Simulation summary

At the LAK level, Th4N2As2SO (C222) shows a heat of formation of -2.01 eV/atom.
According to SevenNet-0 (machine-learned potential), Hf3CoNi2Si3 (P3m1, No. 156) has a heat of formation of -0.55 eV/atom.
At the SOGGA level, Li2Y2SiS6 (Cc) (remark: doubtful: it includes the strain energy of another functional's geometry) shows a heat of formation of -1.43 eV/atom.
At the WC level, VMo2 (P2_1/m, No. 11) shows a heat of formation of -0.09 eV/atom.
At the r²SCAN level, ScTa3O9 (Pnma) shows a heat of formation of -3.20 eV/atom.
According to LDA, PdAu6In2 (C2/m) (remark: doubtful: it includes the strain energy of another functional's geometry) has a heat of formation of -0.17 eV/atom.
At the RPA@r2SCAN level, Ta4Pd (I4/m, No. 87) shows a heat of formation of -0.10 eV/atom.
According to HSE06, Ga3Cu3SeS5 (P31m, No. 157) has a heat of formation of -0.50 eV/atom.
At the PBEsol level, Ge4SnSe2Te3 (R3m) shows a heat of formation of -0.17 eV/atom.
At the PBEsol level, Mn2Fe2CoNi3 (Fmmm, No. 69) (remark: doubtful: the cells may differ in a second way, such as a distortion that only some of them made, so their differences needn't come from the stated change) shows a heat of formation of -0.01 eV/atom.
At the PBEsol level, PtCuO4 (I4_1md, No. 109) shows a heat of formation of -0.46 eV/atom.
According to PET-MAD-S 1.6+D3(BJ) (machine-learned potential), KTaN2 (Fd-3m, No. 227) has a heat of formation of -1.05 eV/atom.